compound, symmetry, case, theory, remark, result
ScSCl, #59, -, optPBE-vdW, -, volume 23.7 Å³ per atom
In4GaB2Sb7, #44, -, DFT (LDA), -, calculated E_g 0.00 eV
Mg2Sc2Pd3Pt9, #8, ordered Cm structure with 42% unlike-atom pairs, DFT (PBEsol), -, electronic density of states near the Fermi level (within about 0.4 eV) 0.756 states/eV per atom; energy per atom referenced to the I4/mmm atomic arrangement 1.027 meV per atom
Ce2CuRuSi2, P-4m2, +0.75% biaxial strain in the (001) plane, DFT (r2SCAN), -, electronic density of states near the Fermi level (within about 0.2 eV) 1.312 states/eV per atom; spin polarisation in the vicinity of the Fermi level 52.59 %; highest spin magnetic moment among all atomic sites 0.950 Bohr magnetons
Ga7AlTe2Se6, #156, -1% axial strain in the [1-100] direction, AK13, -, hole effective mass m_h* harmonically averaged over directions 0.456 m_e
Zr3NbGa2C2, #164, ordered P-3m1 structure with 17% unlike-atom pairs, MACE-MPA-0 (machine-learned potential), -, isotropic aggregate V_S 3.328 km s⁻¹; Debye temperature derived from elastic moduli 432.9 K
Cd2Zn2SeTe3, #25, -, GW (G₀W₀@HSE06), -, calculated E_g 1.65 eV
Sr3Bi2Se6, #166, -1.2% axial strain in the [1-100] direction, r2SCAN+D3(BJ), -, avg. transverse strain ε_T 0.378 %
Ba3In2O6, #139, biaxially strained by -2.4% in the (001) plane, DFT (r2SCAN), -, threshold energy for strong absorption (10 per micrometer) 4.234 eV; optical extinction coefficient at a wavelength of 589 nm 0.004; refractive index at 193 nm 2.414; optical extinction coefficient at a wavelength of 193 nm 0.719
OsCl2F6, #148, -, r2SCAN+D3(BJ), -, calculated E_g 0.00 eV
HfVMoGa4, #119, -, MS0, doubtful: it includes the strain energy of another functional's geometry, formation energy -0.39 eV per atom
K2SiBr6, #87, -, DFT (r2SCAN), doubtful, hole effective mass m_h* harmonically averaged over directions 1.302 m_e
Pd2Te, #194, -, DFT (PBEsol), -, formation energy -0.24 eV per atom
selenious anhydride, #26, "(100) biaxial strain, ε_∥ = +1.5%, ε_⊥ = 0", DFT (LDA), -, calculated E_g 3.58 eV
BaCo2Si, P63/mmc, -, MACE-MPA-0 (machine-learned potential), -, Voigt–Reuss–Hill shear modulus 35.89 GPa; VRH-averaged elastic modulus E 94.44 GPa; C11 189.3 GPa; C12 86.81 GPa; C13 26.82 GPa; C33 137.9 GPa
Sr2CaBr6, #12, -1.5% axial strain in the [001] direction, PET-OMAD-S+D3(BJ) (machine-learned potential), -, "E_strain 0.825 meV per atom; uniaxial stress (+ tensile, − compressive) -0.559 GPa"